crystal & system & theory & remark & E_seg relative to the middle of the film (negative means favorable) [eV per Zn] \\
\hline
M-phase (P21/c) Hf0.5Zr0.5O2 (-111) film with 6 layers of metal ions and vacuum on both sides & Hf and Zr in alternate planes, bare, 1 Zn on Hf sites and 1 O vacancy per 44 Å² cell, dopants in the second cation layer & one-shot HSE06 on r2SCAN+rVV10 orbitals and geometries & the same calculation in r2SCAN+rVV10 missed its lab check & -0.343 \\
free-standing rutile (P42/mnm) TiO2(110) slab with 6 cation layers & p(2×1), clean surfaces, 1 Zn on Ti sites plus 1 O vacancy per 38 Å², dopants one cation layer below the surface & one-shot HSE06 on r2SCAN+rVV10 orbitals and geometries & the same calculation in r2SCAN+rVV10 missed its lab check & 0.280 \\
M-phase (P21/c) ZrO2 (001) film with 6 layers of metal ions and vacuum on both sides & 2×1 in-plane supercell, bare slab, 1 Zn replacing Zr plus 1 O vacancy in a 54 Å² cell, dopants in the topmost cation layer & r2SCAN+rVV10 & this method missed its lab check; the doped film is only metastable with the dopants in the middle & -1.738 \\